Computed values

HSE06-D3(BJ)//r²SCAN+rVV10 with a ωB97M-V cluster correction run on amorphous SiO2 with an areal fluorine density of 4.1 atoms/nm², etch step (*O)SiF3 + H2O(g) → *OH + SiF3(OH)(g) (H2O breaking the last Si-O back bond; once the site has reacted with 2 HF), initial coordination shell of the reacting Si: 3 F at 1.56, 1.57 and 1.57 Å plus 1 O at 1.60 Å, scissile bond 1.60 Å, supercell area 1.45 nm² (remark: not checked against measurements; one patch of a glass that a learned potential made; one site of one small amorphous model; the surface is metastable, as it has a lower form) finished: pre-reaction adsorption energy (negative = favorable) = -0.55 eV, net energy change from isolated reactants to isolated products = 0.34 eV, final-state energy relative to the separated reactants (products still adsorbed) = -0.27 eV, energy required to desorb the volatile reaction product = 0.61 eV
rev-vdW-DF2//r²SCAN+rVV10 run on Ge(111), with one H on each top Ge atom, etch step (*Ge)GeHCl2 + HCl(g) → *GeH + GeHCl3(g) (HCl breaking the last Ge-Ge back bond), 1.25 nm² cell (remark: not checked against measurements) finished: pre-reaction adsorption energy (negative = favorable) = -0.24 eV, net energy change from isolated reactants to isolated products = 0.21 eV, final-state energy relative to the separated reactants (products still adsorbed) = -0.08 eV, energy required to desorb the volatile reaction product = 0.29 eV
RPBE//r²SCAN+rVV10 run on silicon (100) surface in the 2×1 reconstruction with one hydrogen atom at each end of every dimer, etch step (*Si)2(*SiH)SiBr + Br2(g) → (*Si)2SiBr2 + *SiHBr (Br2 breaking the Si-Si dimer bond), cell area 1.18 nm² (remark: not checked against measurements) finished: pre-reaction adsorption energy (negative = favorable) = 0.09 eV